First-principles data

Compound  Case  Theory  Remark  Result
unsupported (011) nanosheet comprising 4 cationic layers of orthorhombic Pca21-HfO$_2$  P along c, 1 F⁻ adsorbed on the P+ surface and 1 F substituting for O on the P− surface per 37 Å²  HSE06 on r2SCAN+rVV10 geometries  not checked against measurements  surface energy σ (mean of both faces, relative to the crystal and free HF and H2O at 0 K) 0.81 J/m2; E$_{rel}$ w.r.t. bulk monoclinic P21/c, HF(g) and H$_2$O(g) at 0 K 542.1 meV per cation; E(parent bulk) − E(monoclinic P21/c bulk) 72.4 meV per cation; per-pair energy of placing charges on the bare film's surfaces by reaction with HF and elimination of H$_2$O (negative means energetically favourable) -4.180 eV; vacuum level step across the film (positive-polarization side minus negative-polarization side) 2.00 eV; IE shift vs. bare film (from bulk E$_v$, avg. of both faces) 1.11 eV
unsupported (010) nanosheet comprising 6 cationic layers of orthorhombic Pca21-Hf$_{0.5}$Zr$_{0.5}$O$_2$  polar along c, Hf and Zr ordered in alternate layers, after adsorption of 3 H$_2$O on each face of the 27 Å² cell  r2SCAN on r2SCAN+rVV10 geometries  the same calculation in r2SCAN+rVV10 missed its lab check  surface energy σ (mean of both faces, relative to the crystal and free H2O at 0 K) -0.45 J/m2; energy of adsorption on the initially bare film, per H$_2$O (negative when energetically favoured) -1.332 eV
free-standing (111) slab of cubic (Fm-3m) ZrO$_2$ with 4 cation layers  adsorbates: none, symmetry: constrained  r2SCAN+rVV10  not checked against measurements; keeps its phase only while its symmetry is held  surface energy σ (mean of both faces) 1.27 J/m2; energy with respect to the bulk monoclinic (P21/c) phase 581.0 meV per cation; ΔE above the lowest-energy configuration found for the same film 27 meV per cation; abs(E$_{vac}$(top face) − E$_{vac}$(bottom face)) 0.00 eV